Relaxed structures from a DFT study of Ga on Mo's site at the 1/2⟨111⟩ 71° mixed dislocation in Mo (Im-3m)

They can include metastable forms and reference structures, such as a clean host or a free molecule. Learned potentials proposed many of the starting structures, and made any amorphous part.

The defect in the dipole's cell (GaMo608), relaxed in PBEsol with the first 414 atoms held:
609
Lattice="37.2058 0 -0.4518 1.2365 31.0146 0.4354 0 0 8.1315" pbc="T T T"
Mo 36.503 13.11 -0.17
Mo 25.064 1.937 -0.149
Mo 32.927 1.933 -0.083
Mo 28.993 4.07 -0.117
Mo 36.82 4.25 -0.085
Mo 21.181 4.267 -0.144
Mo 25.13 6.333 -0.12
Mo 32.86 6.316 -0.112
Mo 17.371 6.608 -0.111
Mo 28.992 8.49 -0.117
Mo 36.648 8.634 -0.127
Mo 21.357 8.67 -0.1
Mo 32.789 10.741 -0.128
Mo 25.204 10.775 -0.101
Mo 21.506 13.174 -0.055
Mo 13.905 9.036 0.001
Mo 17.725 11.089 -0.047
Mo 14.124 13.567 0.037
Mo 17.855 15.637 0.018
Mo 10.41 11.468 0.111
Mo 10.399 15.875 0.106
Mo 6.924 9.01 0.228
Mo 6.688 13.537 0.182
Mo 2.95 15.581 0.2
Mo 22.271 30.952 0.219
Mo 3.434 6.584 0.337
Mo 3.089 11.046 0.273
Mo 3.693 2.279 0.429
Mo 7.634 4.643 0.438
Mo 38.205 30.953 0.424
Mo 7.77 0.3 0.521
Mo 15.705 0.194 0.643
Mo 11.747 2.535 0.604
Mo 19.779 2.158 0.719
Mo 15.888 4.507 0.737
Mo 11.963 6.821 0.708
Mo 27.685 1.873 0.775
Mo 35.569 2.031 0.842
Mo 31.592 4.093 0.797
Mo 23.794 4.17 0.767
Mo 27.705 6.286 0.785
Mo 35.445 6.386 0.794
Mo 19.969 6.503 0.786
Mo 31.546 8.502 0.784
Mo 23.896 8.584 0.795
Mo 16.336 8.886 0.841
Mo 27.727 10.72 0.792
Mo 35.31 10.815 0.764
Mo 20.198 10.967 0.831
Mo 16.582 13.432 0.902
Mo 5.072 28.987 0.946
Mo 9.275 9.206 1.041
Mo 12.848 11.391 0.952
Mo 9.16 13.642 1.036
Mo 12.898 15.846 0.98
Mo 16.654 17.957 0.961
Mo 9.136 18.08 1.014
Mo 5.331 20.204 1.024
Mo 12.914 20.298 0.997
Mo 16.745 22.435 0.993
Mo 9.094 22.517 1.004
Mo 5.196 24.632 0.994
Mo 12.935 24.733 1.003
Mo 16.847 26.849 1.021
Mo 9.049 26.926 0.991
Mo 12.955 29.146 1.013
Mo 5.542 11.198 1.137
Mo 5.418 15.718 1.07
Mo 6.079 6.699 1.244
Mo 1.978 8.735 1.219
Mo 1.771 13.242 1.159
Mo 2.253 4.361 1.279
Mo 2.436 0.066 1.365
Mo 6.379 2.417 1.367
Mo 10.411 0.344 1.469
Mo 10.405 4.759 1.465
Mo 18.37 0.067 1.57
Mo 22.428 2.039 1.639
Mo 14.434 2.425 1.569
Mo 30.302 1.872 1.702
Mo 26.396 4.1 1.68
Mo 34.199 4.157 1.712
Mo 18.549 4.379 1.656
Mo 30.28 6.28 1.691
Mo 22.553 6.41 1.687
Mo 14.726 6.717 1.691
Mo 26.442 8.519 1.693
Mo 34.1 8.553 1.686
Mo 18.83 8.77 1.719
Mo 30.258 10.707 1.687
Mo 22.694 10.862 1.719
Mo 15.277 11.234 1.798
Mo 19.039 13.299 1.776
Mo 11.562 9.219 1.891
Mo 11.65 13.653 1.893
Mo 7.902 15.827 1.942
Mo 15.384 15.757 1.855
Mo 11.649 18.09 1.903
Mo 15.437 20.244 1.889
Mo 7.852 20.278 1.916
Mo 3.993 22.384 1.915
Mo 11.648 22.529 1.905
Mo 7.78 24.703 1.9
Mo 15.511 24.686 1.909
Mo 3.821 26.769 1.873
Mo 11.648 26.949 1.905
Mo 7.714 29.086 1.871
Mo 15.577 29.082 1.937
Mo 7.973 11.368 1.982
Mo 4.231 13.387 2.03
Mo 4.138 17.908 1.959
Mo 0.83 6.478 2.149
Mo 4.482 8.855 2.097
Mo 0.609 10.919 2.105
Mo 1.02 2.149 2.216
Mo 4.919 4.491 2.198
Mo 8.834 6.815 2.218
Mo 35.532 30.827 2.206
Mo 5.109 0.192 2.293
Mo 9.07 2.532 2.331
Mo 13.05 0.301 2.416
Mo 17.114 2.289 2.507
Mo 13.177 4.653 2.495
Mo 36.503 13.11 2.54
Mo 25.064 1.937 2.562
Mo 32.927 1.933 2.628
Mo 28.993 4.07 2.593
Mo 36.82 4.25 2.625
Mo 21.181 4.267 2.567
Mo 25.13 6.333 2.59
Mo 32.86 6.316 2.599
Mo 17.371 6.608 2.6
Mo 28.992 8.49 2.594
Mo 36.648 8.634 2.584
Mo 21.357 8.67 2.61
Mo 32.789 10.741 2.583
Mo 25.204 10.775 2.61
Mo 13.905 9.036 2.712
Mo 17.725 11.089 2.663
Mo 21.506 13.174 2.656
Mo 14.124 13.567 2.748
Mo 17.855 15.637 2.729
Mo 2.414 28.87 2.735
Mo 10.41 11.467 2.822
Mo 10.399 15.875 2.816
Mo 6.629 18.014 2.839
Mo 14.158 18.044 2.789
Mo 2.826 20.1 2.846
Mo 17.947 20.157 2.78
Mo 10.383 20.311 2.812
Mo 6.541 22.465 2.813
Mo 14.199 22.5 2.805
Mo 2.604 24.541 2.802
Mo 18.088 24.609 2.811
Mo 10.36 24.739 2.807
Mo 6.441 26.862 2.786
Mo 14.244 26.919 2.819
Mo 10.339 29.147 2.796
Mo 6.924 9.01 2.939
Mo 6.688 13.537 2.893
Mo 2.95 15.581 2.911
Mo 18.212 28.98 2.86
Mo 22.271 30.952 2.93
Mo 3.434 6.584 3.047
Mo 3.089 11.046 2.983
Mo 3.693 2.279 3.139
Mo 7.634 4.643 3.148
Mo 38.205 30.953 3.135
Mo 7.77 0.3 3.232
Mo 11.747 2.535 3.315
Mo 15.705 0.194 3.353
Mo 19.779 2.158 3.43
Mo 15.888 4.507 3.448
Mo 11.963 6.821 3.419
Mo 27.685 1.873 3.485
Mo 31.592 4.093 3.508
Mo 23.794 4.17 3.477
Mo 27.705 6.286 3.495
Mo 35.445 6.386 3.505
Mo 19.969 6.503 3.497
Mo 31.546 8.502 3.495
Mo 23.896 8.584 3.505
Mo 27.727 10.72 3.502
Mo 35.31 10.815 3.475
Mo 20.198 10.967 3.542
Mo 35.569 2.031 3.553
Mo 16.336 8.886 3.552
Mo 16.582 13.432 3.612
Mo 12.848 11.391 3.662
Mo 9.16 13.642 3.746
Mo 12.898 15.846 3.691
Mo 16.654 17.957 3.672
Mo 9.136 18.08 3.725
Mo 5.331 20.204 3.735
Mo 12.914 20.298 3.707
Mo 16.745 22.435 3.704
Mo 9.094 22.517 3.714
Mo 5.196 24.632 3.704
Mo 12.935 24.733 3.714
Mo 16.847 26.849 3.732
Mo 9.049 26.926 3.701
Mo 5.072 28.987 3.657
Mo 12.955 29.146 3.724
Mo 9.274 9.205 3.752
Mo 5.542 11.198 3.848
Mo 5.418 15.718 3.78
Mo 1.978 8.735 3.929
Mo 1.771 13.242 3.869
Mo 2.253 4.361 3.99
Mo 6.079 6.699 3.954
Mo 2.436 0.066 4.075
Mo 6.379 2.417 4.078
Mo 10.411 0.344 4.179
Mo 10.405 4.759 4.176
Mo 18.37 0.067 4.28
Mo 22.428 2.039 4.349
Mo 14.434 2.425 4.279
Mo 30.302 1.872 4.413
Mo 26.396 4.1 4.39
Mo 34.199 4.157 4.423
Mo 18.549 4.379 4.367
Mo 30.28 6.28 4.402
Mo 22.553 6.41 4.398
Mo 14.726 6.717 4.402
Mo 26.442 8.519 4.404
Mo 34.1 8.553 4.396
Mo 18.83 8.77 4.429
Mo 30.258 10.707 4.397
Mo 22.694 10.862 4.429
Mo 15.277 11.234 4.509
Mo 19.039 13.299 4.487
Mo 11.562 9.219 4.602
Mo 11.65 13.653 4.603
Mo 15.384 15.757 4.565
Mo 11.649 18.09 4.613
Mo 15.437 20.244 4.6
Mo 7.852 20.278 4.627
Mo 3.993 22.384 4.626
Mo 11.648 22.529 4.616
Mo 7.78 24.703 4.61
Mo 15.511 24.686 4.619
Mo 3.821 26.769 4.584
Mo 11.648 26.949 4.616
Mo 7.714 29.086 4.581
Mo 15.577 29.082 4.647
Mo 7.973 11.368 4.693
Mo 4.231 13.387 4.741
Mo 7.902 15.827 4.653
Mo 4.138 17.908 4.669
Mo 4.482 8.855 4.808
Mo 0.609 10.919 4.816
Mo 1.02 2.149 4.926
Mo 4.919 4.491 4.909
Mo 0.83 6.478 4.86
Mo 8.834 6.815 4.928
Mo 35.532 30.827 4.917
Mo 5.109 0.192 5.004
Mo 9.07 2.532 5.041
Mo 13.05 0.301 5.126
Mo 17.114 2.289 5.218
Mo 13.177 4.653 5.205
Mo 25.064 1.937 5.272
Mo 32.927 1.933 5.338
Mo 28.993 4.07 5.304
Mo 36.82 4.25 5.336
Mo 21.181 4.267 5.277
Mo 25.13 6.333 5.301
Mo 32.86 6.316 5.309
Mo 17.371 6.608 5.31
Mo 28.992 8.49 5.304
Mo 36.648 8.634 5.294
Mo 21.357 8.67 5.321
Mo 32.788 10.741 5.293
Mo 25.204 10.775 5.32
Mo 36.503 13.11 5.251
Mo 13.905 9.036 5.422
Mo 17.725 11.089 5.374
Mo 21.506 13.174 5.366
Mo 17.855 15.637 5.439
Mo 2.414 28.87 5.445
Mo 10.41 11.467 5.532
Mo 14.124 13.567 5.459
Mo 10.399 15.875 5.527
Mo 14.158 18.044 5.5
Mo 17.947 20.157 5.49
Mo 10.383 20.311 5.522
Mo 6.541 22.465 5.524
Mo 14.199 22.5 5.516
Mo 2.604 24.541 5.512
Mo 18.088 24.609 5.522
Mo 10.36 24.739 5.518
Mo 6.441 26.862 5.497
Mo 14.244 26.919 5.529
Mo 10.339 29.147 5.507
Mo 6.924 9.01 5.649
Mo 6.688 13.537 5.603
Mo 2.95 15.581 5.621
Mo 6.629 18.014 5.55
Mo 2.826 20.1 5.556
Mo 18.212 28.98 5.57
Mo 22.271 30.952 5.64
Mo 3.089 11.046 5.694
Mo 3.693 2.279 5.85
Mo 3.434 6.584 5.758
Mo 38.205 30.953 5.845
Mo 7.77 0.3 5.942
Mo 7.634 4.642 5.859
Mo 11.747 2.535 6.025
Mo 15.705 0.194 6.064
Mo 19.779 2.158 6.14
Mo 11.963 6.821 6.129
Mo 27.685 1.873 6.196
Mo 31.592 4.093 6.218
Mo 23.794 4.17 6.188
Mo 15.888 4.507 6.158
Mo 27.705 6.286 6.206
Mo 35.445 6.386 6.215
Mo 19.969 6.503 6.207
Mo 31.546 8.502 6.205
Mo 23.896 8.584 6.216
Mo 27.727 10.72 6.213
Mo 35.31 10.815 6.185
Mo 35.569 2.031 6.263
Mo 16.336 8.886 6.262
Mo 20.198 10.967 6.252
Mo 16.582 13.432 6.323
Mo 12.848 11.39 6.373
Mo 12.898 15.846 6.401
Mo 16.654 17.957 6.382
Mo 9.136 18.08 6.435
Mo 5.331 20.204 6.445
Mo 12.914 20.298 6.418
Mo 16.745 22.435 6.415
Mo 9.094 22.517 6.425
Mo 5.196 24.632 6.415
Mo 12.935 24.733 6.424
Mo 16.847 26.849 6.442
Mo 9.049 26.926 6.412
Mo 5.072 28.987 6.367
Mo 12.955 29.146 6.434
Mo 9.274 9.206 6.463
Mo 9.16 13.642 6.457
Mo 5.418 15.718 6.491
Mo 1.978 8.735 6.64
Mo 5.542 11.198 6.558
Mo 1.771 13.242 6.58
Mo 2.253 4.361 6.7
Mo 6.079 6.699 6.665
Mo 2.436 0.066 6.786
Mo 6.379 2.417 6.789
Mo 10.411 0.344 6.89
Mo 10.405 4.758 6.887
Mo 18.37 0.067 6.991
Mo 14.434 2.425 6.99
Mo 30.302 1.872 7.124
Mo 22.428 2.039 7.06
Mo 26.396 4.1 7.101
Mo 34.199 4.157 7.134
Mo 18.549 4.379 7.078
Mo 30.28 6.28 7.113
Mo 22.553 6.41 7.109
Mo 14.726 6.717 7.113
Mo 26.442 8.519 7.115
Mo 34.1 8.553 7.107
Mo 18.83 8.77 7.14
Mo 30.258 10.707 7.108
Mo 22.694 10.862 7.14
Mo 15.277 11.234 7.22
Mo 19.039 13.299 7.198
Mo 11.562 9.219 7.313
Mo 11.65 13.653 7.314
Mo 15.384 15.757 7.276
Mo 11.649 18.09 7.324
Mo 15.437 20.244 7.311
Mo 7.852 20.278 7.338
Mo 3.993 22.384 7.337
Mo 11.648 22.529 7.327
Mo 7.78 24.703 7.321
Mo 15.511 24.686 7.33
Mo 3.821 26.769 7.295
Mo 11.648 26.949 7.327
Mo 7.714 29.086 7.292
Mo 7.973 11.368 7.404
Mo 7.902 15.827 7.364
Mo 4.138 17.908 7.38
Mo 15.577 29.082 7.358
Mo 4.482 8.855 7.519
Mo 0.609 10.919 7.527
Mo 4.231 13.387 7.452
Mo 1.02 2.149 7.637
Mo 4.919 4.491 7.62
Mo 0.83 6.478 7.571
Mo 8.834 6.815 7.639
Mo 35.532 30.827 7.627
Mo 5.109 0.192 7.715
Mo 13.05 0.301 7.837
Mo 9.07 2.532 7.752
Mo 17.114 2.289 7.929
Mo 13.177 4.653 7.916
Mo 14.158 18.044 8.211
Mo 17.947 20.157 8.201
Mo 10.383 20.311 8.233
Mo 6.541 22.465 8.235
Mo 14.199 22.5 8.227
Mo 2.604 24.541 8.223
Mo 18.088 24.609 8.233
Mo 10.36 24.739 8.229
Mo 6.441 26.862 8.208
Mo 14.244 26.919 8.24
Mo 2.414 28.87 8.156
Mo 10.339 29.147 8.218
Mo 6.629 18.014 8.261
Mo 2.826 20.1 8.267
Mo 18.212 28.98 8.281
Mo 32.736 15.202 -0.156
Mo 28.993 12.93 -0.115
Mo 25.258 15.261 -0.069
Mo 21.601 17.718 0.008
Mo 21.812 22.249 0.064
Mo 25.936 24.29 0.098
Mo 22.1 26.637 0.132
Mo 26.217 28.581 0.226
Mo 30.259 26.26 0.336
Mo 30.23 30.674 0.324
Mo 34.267 28.606 0.425
Mo 34.571 24.322 0.554
Mo 35.22 15.306 0.718
Mo 35.088 19.832 0.651
Mo 31.506 12.941 0.774
Mo 23.985 13.058 0.825
Mo 27.742 15.172 0.805
Mo 31.478 17.385 0.753
Mo 27.775 19.607 0.832
Mo 31.354 21.851 0.765
Mo 20.32 15.508 0.893
Mo 24.058 17.581 0.88
Mo 24.308 22.127 0.937
Mo 20.441 20.052 0.954
Mo 1.456 22.283 1.023
Mo 20.675 24.515 0.999
Mo 1.184 26.657 0.962
Mo 1.661 17.778 1.083
Mo 28.773 24.167 1.118
Mo 24.769 26.499 1.052
Mo 20.866 28.859 1.069
Mo 24.938 30.822 1.148
Mo 28.9 28.474 1.193
Mo 32.872 30.72 1.269
Mo 33.018 26.385 1.364
Mo 36.951 28.742 1.362
Mo 37.547 19.975 1.517
Mo 37.21 24.435 1.453
Mo 37.69 15.44 1.588
Mo 33.947 17.493 1.606
Mo 33.704 22.016 1.566
Mo 26.483 12.973 1.708
Mo 34.012 13.008 1.658
Mo 30.242 15.148 1.681
Mo 26.516 17.446 1.742
Mo 30.21 19.578 1.66
Mo 26.758 21.958 1.74
Mo 22.785 15.379 1.767
Mo 19.134 17.843 1.841
Mo 22.914 19.928 1.829
Mo 19.285 22.349 1.886
Mo 23.284 24.407 1.893
Mo 19.463 26.752 1.931
Mo 27.483 26.35 2.017
Mo 23.535 28.724 1.994
Mo 27.591 30.714 2.087
Mo 31.577 28.49 2.176
Mo 31.805 24.203 2.302
Mo 35.727 26.531 2.305
Mo 36.152 22.167 2.408
Mo 36.404 17.638 2.47
Mo 32.655 19.666 2.514
Mo 28.992 12.931 2.596
Mo 32.736 15.201 2.556
Mo 25.255 15.255 2.643
Mo 28.993 17.364 2.604
Mo 29.067 21.809 2.579
Mo 21.601 17.717 2.719
Mo 25.356 19.773 2.691
Mo 21.811 22.249 2.774
Mo 25.94 24.293 2.805
Mo 22.1 26.636 2.842
Mo 26.216 28.583 2.938
Mo 30.247 26.263 3.044
Mo 30.229 30.674 3.034
Mo 34.265 28.605 3.136
Mo 34.567 24.322 3.263
Mo 35.222 15.305 3.427
Mo 35.085 19.831 3.362
Mo 31.505 12.939 3.482
Mo 23.987 13.061 3.536
Mo 27.74 15.173 3.512
Mo 31.472 17.394 3.456
Mo 27.784 19.616 3.538
Mo 31.34 21.816 3.476
Mo 20.32 15.508 3.603
Mo 24.061 17.58 3.588
Mo 24.315 22.125 3.637
Mo 20.439 20.049 3.662
Mo 1.452 22.282 3.733
Mo 20.676 24.517 3.707
Mo 1.184 26.657 3.673
Mo 1.661 17.778 3.793
Mo 28.721 24.208 3.835
Mo 24.771 26.499 3.764
Mo 20.866 28.858 3.779
Mo 28.9 28.48 3.904
Mo 24.94 30.819 3.858
Mo 32.872 30.722 3.98
Mo 33.013 26.379 4.069
Mo 36.951 28.742 4.072
Mo 37.548 19.974 4.229
Mo 37.208 24.436 4.166
Mo 37.689 15.44 4.299
Mo 33.943 17.492 4.318
Mo 33.683 22.022 4.281
Mo 26.484 12.971 4.421
Mo 34.011 13.009 4.369
Mo 30.243 15.149 4.394
Mo 30.221 19.556 4.383
Mo 22.782 15.379 4.479
Mo 26.521 17.454 4.459
Mo 22.913 19.928 4.54
Mo 26.721 21.962 4.46
Mo 19.135 17.844 4.552
Mo 19.288 22.349 4.598
Mo 23.281 24.408 4.604
Mo 19.463 26.751 4.642
Mo 27.493 26.345 4.738
Mo 23.534 28.724 4.705
Mo 27.593 30.714 4.798
Mo 31.574 28.489 4.884
Mo 31.819 24.208 5.011
Mo 35.728 26.532 5.015
Mo 36.15 22.166 5.115
Mo 36.403 17.637 5.18
Mo 32.653 19.667 5.23
Mo 28.992 12.93 5.305
Mo 32.739 15.196 5.264
Mo 28.989 17.361 5.31
Mo 29.04 21.782 5.294
Mo 25.256 15.259 5.35
Mo 21.601 17.718 5.428
Mo 25.354 19.77 5.398
Mo 21.804 22.248 5.481
Mo 25.937 24.289 5.519
Mo 22.1 26.636 5.552
Mo 26.217 28.581 5.648
Mo 30.232 30.675 5.746
Mo 30.252 26.257 5.765
Mo 34.265 28.605 5.845
Mo 34.57 24.324 5.972
Mo 35.219 15.307 6.139
Mo 35.085 19.831 6.072
Mo 31.506 12.941 6.195
Mo 23.986 13.061 6.247
Mo 27.742 15.172 6.225
Mo 31.474 17.384 6.172
Mo 31.297 21.839 6.211
Mo 20.319 15.508 6.314
Mo 24.057 17.581 6.301
Mo 27.793 19.636 6.264
Mo 20.439 20.051 6.375
Mo 24.29 22.124 6.351
Mo 1.453 22.283 6.444
Mo 20.675 24.516 6.42
Mo 1.184 26.657 6.384
Mo 1.662 17.778 6.504
Mo 28.736 24.132 6.546
Mo 24.771 26.499 6.474
Mo 20.865 28.858 6.49
Mo 28.9 28.475 6.616
Mo 24.939 30.819 6.57
Mo 32.872 30.721 6.69
Mo 33.025 26.388 6.777
Mo 36.951 28.742 6.782
Mo 37.545 19.976 6.938
Mo 37.208 24.433 6.876
Mo 37.689 15.44 7.009
Mo 33.944 17.495 7.028
Mo 33.686 22.023 6.978
Mo 26.483 12.974 7.13
Mo 34.012 13.006 7.08
Mo 30.242 15.147 7.102
Mo 30.227 19.546 7.097
Mo 22.784 15.378 7.188
Mo 26.514 17.443 7.161
Mo 22.911 19.927 7.249
Mo 26.686 21.959 7.163
Mo 19.134 17.844 7.263
Mo 19.282 22.349 7.308
Mo 23.276 24.407 7.316
Mo 27.491 26.335 7.441
Mo 19.463 26.751 7.352
Mo 23.534 28.724 7.415
Mo 27.593 30.713 7.508
Mo 31.576 28.488 7.597
Mo 31.863 24.225 7.717
Mo 35.729 26.532 7.726
Mo 36.146 22.167 7.825
Mo 36.404 17.638 7.89
Mo 32.655 19.67 7.943
Mo 28.989 17.359 8.023
Ga 29.037 21.789 7.988
Mo 25.351 19.773 8.107
